Simulation summary

Compound	Space group	Method	Remark	Magnetization M [μB/atom]
RhHfO₂(BO₃)	Pna2₁	r²SCAN	-	0.00
Cu2MnV3S8	R-3m	r2SCAN+rVV10	-	0.57
NaLi₂MnAl₃O₇	R3m	r2SCAN+U	-	0.00
Li₂Mg₉Ni₄HfO₁₆	I4/mmm	r²SCAN	-	0.00
BaCuNbS₄	I4̄	r²SCAN	-	0.00
orthorhombic perovskite scandium aluminate	-	r²SCAN	-	0.00
Hf₁₂Re₃Ir₄₉	I4/mmm	r²SCAN	-	0.00
Nb2Mn3Fe	P63/mmc	r²SCAN	-	0.00
W3O5	Pnma	r²SCAN	-	0.00
In₂₃C₄₀F₃₇	P1	r2SCAN+rVV10	-	0.00
NiCoMoS₄	Pmm2	r2SCAN+rVV10	-	0.13
NiV₂Cl₆	R3̄	r2SCAN+U	the magnetic order is undecided	0.11